ScNbO4 (scandium orthoniobate) (P-4m2) was studied in GGA-PBE (remark: doubtful: it includes the strain energy of another functional's geometry), where its E_f equals -2.93 eV per atom.
Within r²SCAN, SnWS2Se2 (Cm) (remark: doubtful: it includes the strain energy of another functional's geometry) is found to have an E_f of -0.40 eV per atom.
Within RPBE, ScPb2SbO6 (Imm2) (remark: doubtful: it includes the strain energy of another functional's geometry) is found to have an E_f of -1.70 eV per atom.
Within MACE-MPA-0+D3(BJ) (machine-learned potential), rhombohedral lanthanum gallium oxide (R-3c) (initial space group R3c) is found to have an E_f of -2.95 eV per atom.
Re3B (Cmcm) was studied in SevenNet-l3i5 (machine-learned potential), where its E_f equals -0.21 eV per atom.
Within r²SCAN, In3P2As (Cm) (Cm configuration, 39% heteroatomic pairs) is found to have an E_f of -0.37 eV per atom.
TaRu2Ag (Fm-3m) was studied in r2SCAN+SOC (remark: doubtful: it includes the strain energy of another functional's geometry), where its E_f equals 0.13 eV per atom.
Within PET-OMat-S (machine-learned potential), Ag3Sn (Fm-3m) is found to have an E_f of 0.01 eV per atom. When Ag3Sn (ε, Pmmn) is measured, the formation enthalpy is -16.7 kJ/mol (298 K, nominal composition Ag0.744Sn0.256, tin solution calorimetry).
Within PET-MAD-S 1.6 (machine-learned potential), La2NP (R-3m) is found to have an E_f of -1.64 eV per atom.
Within AM05, HfSiC2 (P3m1) (remark: doubtful: it includes the strain energy of another functional's geometry) is found to have an E_f of -0.08 eV per atom.
Within rev-vdW-DF2, InN (indium mononitride) (P-6m2) is found to have an E_f of 0.51 eV per atom. As measured, InN (wurtzite, P63mc) has a formation enthalpy of -17.6 kJ/mol (298 K).
Within PET-OMat-S (machine-learned potential), InBSb2 (P-4m2) is found to have an E_f of 0.37 eV per atom.
Sr2HfZrO6 (Pmna) was studied in vdW-DF2, where its E_f equals -3.78 eV per atom.
CaCdZnO3 (P3m1) was studied in GGA-PBEsol, where its E_f equals -1.74 eV per atom.
Within GGA-PBE, YCr3FeC (P6/mmm) is found to have an E_f of 0.11 eV per atom.
MoSi2C3 (P3m1) was studied in GGA-PBEsol, where its E_f equals 0.14 eV per atom.
TiSiC2 (R3m) was studied in GGA-PBEsol, where its E_f equals -0.09 eV per atom.
Ir2CoPdSi8 (R-3m) was studied in r²SCAN (remark: doubtful: it includes the strain energy of another functional's geometry), where its E_f equals -0.40 eV per atom.
Within PBE+D3(BJ), MgPbCl2Br2 (Cm) is found to have an E_f of -1.49 eV per atom.
Within GGA-PBEsol, CrZrHfN3 (I4mm) is found to have an E_f of -1.48 eV per atom.
Within SCAN, PbGeO4 (Cmmm) is found to have an E_f of -1.30 eV per atom.
KBa4Bi3O (I4/mcm) was studied in SevenNet-0 (machine-learned potential), where its E_f equals -1.28 eV per atom.
GeTe2O6 (P2_1/c) was studied in MACE-MPA-0 (machine-learned potential), where its E_f equals -1.41 eV per atom.
Within r2SCAN+rVV10, SnWO5 (I4mm) (remark: doubtful: it includes the strain energy of another functional's geometry) is found to have an E_f of -1.86 eV per atom.
Within PBE+D3(BJ), 4H-gallium monoselenide is found to have an E_f of -0.56 eV per atom. Experiment gives GaSe (phase not stated) a formation enthalpy of -35 kcal/mol, or -0.759 eV/atom (298 K, combustion calorimetry).
IrSTe (Cm) was studied in GGA-PBE (remark: doubtful: it includes the strain energy of another functional's geometry), where its E_f equals -0.19 eV per atom.
Within r²SCAN, TiGe (R-3m) is found to have an E_f of -0.28 eV per atom.
Within GGA-PBE, PtNiGeSi (Pm) is found to have an E_f of -0.46 eV per atom.
Within RPBE, ZrTiSiGe (Pm) is found to have an E_f of -0.70 eV per atom.
Within RPBE, BaMgF2Br2 (Cm) is found to have an E_f of -2.81 eV per atom.
Within SevenNet-l3i5 (machine-learned potential), Hf2CoNi3Si4 (C222) is found to have an E_f of -0.77 eV per atom.
Within SevenNet-0 (machine-learned potential), RbAgF3 (Pm-3m) (relaxed from Cmmm) is found to have an E_f of -1.84 eV per atom.